Calculated properties

[GGA-PBEsol] niobium diarsenide (100) (space group C2/m), 8.1 Å film: WF = 4.6 eV
[HSE] Ni2AgSi, (110)-oriented film, about 8 Å thick (on the ordered crystal's own axes): WF = 4.5 eV